DFT results

Calculations on Al (Fm3̄m) (tensile axis [100], superimposed isotropic tension held at 2 GPa, remaining stresses relaxed, with the hydrostatically expanded crystal as the stress and strain reference) with r²SCAN yield a distance between the Al-Al neighbours that the load stretches most (at 0% tensile strain) of 2.841 Å, a distance between the Al-Al neighbours that the load stretches most (at 1% tensile strain) of 2.851 Å, a distance between the Al-Al neighbours that the load stretches most (at 2.5% tensile strain) of 2.867 Å, a distance between the Al-Al neighbours that the load stretches most (at 5% tensile strain) of 2.895 Å, a distance between the Al-Al neighbours that the load stretches most (at 7.5% tensile strain) of 2.924 Å and a distance between the Al-Al neighbours that the load stretches most (at 10% tensile strain) of 2.956 Å.

Calculations on ScAl₃ (Pm3̄m) (L12, pulled along [100], free to relax laterally and in shear) with r²SCAN yield a distance between the Al-Al neighbours that the load stretches most (at 12.5% tensile strain) of 3.050 Å.

With r²SCAN, we obtain for Al₂Au (Fm3̄m) (fluorite structure, uniaxial tension along [100], all other stress components relaxed) (remark: past the first instability in r2SCAN) a distance between the Al-Al neighbours that the load stretches most (at 17.5% tensile strain) of 3.528 Å, a distance between the Al-Al neighbours that the load stretches most (at 20% tensile strain) of 3.603 Å, a distance between the Al-Al neighbours that the load stretches most (at 22.5% tensile strain) of 3.678 Å, a distance between the Al-Al neighbours that the load stretches most (at 25% tensile strain) of 3.753 Å, a distance between the Al-Al neighbours that the load stretches most (at 27.5% tensile strain) of 3.829 Å and a distance between the Al-Al neighbours that the load stretches most (at 30% tensile strain) of 3.904 Å.